## CuScSe2 (C2/m, #12)
ensemble Monte Carlo (on r²SCAN's valleys corrected by HSE06) results
remark: with imaginary phonons left out, with couplings borrowed from higher states
mean electron velocity over the first 50 nm of travel (E = 20 kV/cm): 0.10 10⁷ cm/s
drift velocity of electrons in an electric field of 20 kV/cm: 0.106 10⁷ cm/s

## cadmium(II) telluride, bands: hse06, direction: fastest, kelvin: 300, field: 20, length: 50, screening: 0.06
ensemble Monte Carlo (on r²SCAN's valleys corrected by HSE06, with an input set by hand) results
remark: with an input chosen by hand
mean electron velocity over the first 50 nm of travel (E = 20 kV/cm): 1.17 10⁷ cm/s
longitudinal electron mobility (∥ E, Monte Carlo): 860 cm²/Vs

## GeSiSe3 (C2/m, #12)
ensemble Monte Carlo (on r²SCAN's valleys corrected by HSE06) results
mean electron velocity over the first 50 nm of travel (E = 20 kV/cm): 0.53 10⁷ cm/s
drift velocity of electrons in an electric field of 20 kV/cm: 0.588 10⁷ cm/s

## Ag2CdSiTe2Se2 (C2, #5)
ensemble Monte Carlo (on r²SCAN's valleys corrected by HSE06) results
mean electron velocity over the first 50 nm of travel (E = 20 kV/cm): 1.32 10⁷ cm/s
drift velocity of electrons in an electric field of 20 kV/cm: 1.335 10⁷ cm/s

## MgZn3Se4 (I-42m)
ensemble Monte Carlo (on r²SCAN's valleys corrected by HSE06) results
mean electron velocity over the first 50 nm of travel (E = 20 kV/cm): 0.86 10⁷ cm/s
drift velocity of electrons in an electric field of 20 kV/cm: 1.084 10⁷ cm/s